Calculated properties

Task: estimate the SevenNet-0 (machine-learned potential) result for AuNiSe2 in Amm2.
Answer: lowest optical phonon at the zone centre (negative if imaginary) -78.58 cm⁻¹

Task: estimate the DFT (PBEsol) result for HfGe2Si3N8 in Pm.
Answer: lowest optical phonon at the zone centre (negative if imaginary) 43.06 cm⁻¹ and mean electronic relative permittivity 5.190

Q: What does MACE-MPA-0 (machine-learned potential) give for MoSi2-type TaNi2 (+2.25% biaxial (100) strain at constant perpendicular cell length)?
A: The lowest optical phonon at the zone centre (negative if imaginary) is 133.6 cm⁻¹.

Q: What does MACE-MPA-0+D3(BJ) (machine-learned potential) give for BeCd2HgS4 in Pmm2?
A: The lowest optical phonon at the zone centre (negative if imaginary) is 26.67 cm⁻¹.

Task: estimate the DFT (PBE) result for a sheet of HfZrS2Se2 (+2% biaxial strain in its plane).
Answer: lowest optical phonon at the zone centre (negative if imaginary) 47.43 cm⁻¹

Q: What does EAM (force field) give for TiAl2 in Cmmm?
A: The lowest optical phonon at the zone centre (negative if imaginary) is 201.8 cm⁻¹.

Q: What does PBE+D3(BJ) give for Ga4TeSe2S in P3m1?
A: The lowest optical phonon at the zone centre (negative if imaginary) is 21.53 cm⁻¹.

Task: estimate the MACE-MPA-0 (machine-learned potential) result for ScInN2 in P-3m1.
Answer: lowest optical phonon at the zone centre (negative if imaginary) 71.02 cm⁻¹

Q: What does DFT-LDA give for Pb3S2Se in I4/mmm?
A: The lowest optical phonon at the zone centre (negative if imaginary) is -37.10 cm⁻¹.

Q: What does DFT (PBE) give for CoHf2 in Fm-3m?
A: The lowest optical phonon at the zone centre (negative if imaginary) is 153.5 cm⁻¹.

Q: What does SevenNet-0 (machine-learned potential) give for HfCo2PdSi4 in Pm?
A: The lowest optical phonon at the zone centre (negative if imaginary) is 77.31 cm⁻¹.

Task: estimate the DFT (PBE) result for CuPt-ordered In2SbAs.
Answer: lowest optical phonon at the zone centre (negative if imaginary) 36.34 cm⁻¹

Q: What does MACE-MPA-0+D3(BJ) (machine-learned potential) give for MoSSe in P-3m1 ((0001) in-plane biaxial strain of -4.5%)?
A: The lowest optical phonon at the zone centre (negative if imaginary) is 17.75 cm⁻¹.

Task: estimate the GFN1-xTB (tight binding) result for Al2PAs in P3m1.
Answer: lowest optical phonon at the zone centre (negative if imaginary) 67.13 cm⁻¹

Task: estimate the PET-OMat-S (machine-learned potential) result for Pd2GeSi in P21.
Answer: lowest optical phonon at the zone centre (negative if imaginary) 63.43 cm⁻¹

Task: estimate the PET-OMat-S (machine-learned potential) result for Ni2InSb in Immm (at 6 GPa).
Answer: lowest optical phonon at the zone centre (negative if imaginary) 85.26 cm⁻¹

Task: estimate the PBE+D3(BJ) result for In2SeS in R3m.
Answer: lowest optical phonon at the zone centre (negative if imaginary) 42.00 cm⁻¹

Q: What does DFT (PBEsol) give for cubic BaMoO3 ((110) in-plane biaxial strain of +1%)?
A: The lowest optical phonon at the zone centre (negative if imaginary) is 128.7 cm⁻¹.

Q: What does r2SCAN meta-GGA give for HfSiO4 in P-6m2 ((10-10) in-plane biaxial strain of +1%)?
A: The lowest optical phonon at the zone centre (negative if imaginary) is 20.15 cm⁻¹, the mean electronic relative permittivity is 2.162 and the long-wavelength refractive index (mean over directions) is 1.470.
Experiment gives unstrained HfSiO4 (phase not stated) an electronic permittivity of 3.8.

Task: estimate the DFT (PBEsol) result for InGaAl2Se6 in P-3m1.
Answer: lowest optical phonon at the zone centre (negative if imaginary) 27.71 cm⁻¹

Q: What does PET-OMAD-S (machine-learned potential) give for SiGe5P8 in Pm?
A: The lowest optical phonon at the zone centre (negative if imaginary) is -152.5 cm⁻¹.

Task: estimate the DFT (PBE) result for rock-salt ScAs in Fm-3m (-2% biaxial strain in the (001) plane).
Answer: lowest optical phonon at the zone centre (negative if imaginary) 222.9 cm⁻¹

Task: estimate the GFN1-xTB (tight binding) result for GeSn7 in P-43m.
Answer: lowest optical phonon at the zone centre (negative if imaginary) 14.30 cm⁻¹

Q: What does DFT (PBEsol) give for CaCdC2O6 in R-3?
A: The lowest optical phonon at the zone centre (negative if imaginary) is 93.70 cm⁻¹, the mean electronic relative permittivity is 3.080, the long-wavelength refractive index (mean over directions) is 1.755 and the birefringence (extraordinary less ordinary index) is -0.230.